Calculated properties

[Cu(C6H5O2)(OH)]⁻(aq), linear, singlet, ligand bound by 1 phenolic O, protonated at phenolic O; ligand, in any protonation state: catecholate | B3LYP-D4/C-PCM with no outer waters | bond length from Cu to the ligand's phenolic O 1.864 Å | d(Cu–OH) 1.848 Å